Calculated properties

transition-state theory on HSE06-D3(BJ)//r2SCAN+rVV10 (no better than guessing on published processes) predicts that the initial uptake of AsH3 with no inhibitor on Si0.5Ge0.5(100)-(2×1), with one Cl on each dimer atom versus amorphous SiO2 with 4.1 OH per nm² (precursor at 10 Pa) (remark: r2SCAN+rVV10 missed its lab check on sticking probabilities; first steps on ideal surfaces, not a film's selectivity; one patch of a glass that a learned potential made; the limits are for a further step that takes 1 s or no time; the slab has a lower form; this approach missed its lab check on selectivity) has a lower limit of log10 of the uptake rate on Cl-terminated SiGe over that on SiO2 (400 °C) of 7.3, a lower limit of log10 of the uptake rate on Cl-terminated SiGe over that on SiO2 (500 °C) of 6.3, a lower limit of log10 of the uptake rate on Cl-terminated SiGe over that on SiO2 (600 °C) of 5.6, a upper limit of log10 of the uptake rate on Cl-terminated SiGe over that on SiO2 (400 °C) of 11.9, a upper limit of log10 of the uptake rate on Cl-terminated SiGe over that on SiO2 (500 °C) of 10.3 and a upper limit of log10 of the uptake rate on Cl-terminated SiGe over that on SiO2 (600 °C) of 9.1.